Y3NiIn3Sn2 (space group P-62m) was studied in HSE06 hybrid DFT, where its electronic density of states near the Fermi level (within about 0.2 eV) equals 0.407 states/eV per atom. Within HSE06 hybrid DFT, YSc8 (space group I4/mmm) is found to have an electronic density of states near the Fermi level (within about 0.2 eV) of 1.443 states/eV per atom. Ta3Mo4 (space group R-3m) was studied in HISS, where its electronic density of states near the Fermi level (within about 0.2 eV) equals 0.408 states/eV per atom. TiMo3 (space group Cmmm) was studied in r2SCAN+SOC, where its electronic density of states near the Fermi level (within about 0.2 eV) equals 0.835 states/eV per atom and its average band velocity magnitude at EF equals 4.564 10⁵ m/s. Within GGA-PBEsol, RhPt4 (space group I4/m) is found to have an electronic density of states near the Fermi level (within about 0.2 eV) of 1.840 states/eV per atom, a modulus of rigidity (Hill average) of 90.56 GPa, a VRH-averaged elastic modulus E of 246.2 GPa, a second-order elastic constant C11 of 399.3 GPa, a second-order elastic constant C12 of 230.8 GPa and a second-order elastic constant C13 of 243.8 GPa. A (11-20) film of PdSe (about 11 Å thick, with Te for the outermost Se) was studied in mBEEF, where its electronic density of states near the Fermi level (within about 0.2 eV) equals 0.417 states/eV per atom. AgAl3(100) surface (space group P4/nmm) (5.7 Å film) was studied in r2SCAN meta-GGA, where its electronic density of states near the Fermi level (within about 0.2 eV) equals 0.316 states/eV per atom. Ti3TaW4(100) surface (space group Cmm2) (7.9 Å film) was studied in HISS, where its electronic density of states near the Fermi level (within about 0.2 eV) equals 0.694 states/eV per atom. Within HSEsol, Ni2Cu3Al3(10-10) surface (space group P-62m) (16.8 Å film) is found to have an electronic density of states near the Fermi level (within about 0.2 eV) of 0.278 states/eV per atom. PtAu3(110) surface (space group P4/mmm) (6.1 Å film) was studied in TM, where its electronic density of states near the Fermi level (within about 0.2 eV) equals 0.452 states/eV per atom. MoCo3(100) surface (space group Pmmn) (8.0 Å film) was studied in optB88-vdW, where its electronic density of states near the Fermi level (within about 0.2 eV) equals 1.224 states/eV per atom, its spin polarisation near the Fermi level equals -32.45 % and its largest on-site spin moment equals 0.939 μB. Rh2Pd(0001) surface (space group P-3m1) (6.6 Å film) was studied in TASK, where its electronic density of states near the Fermi level (within about 0.2 eV) equals 2.171 states/eV per atom.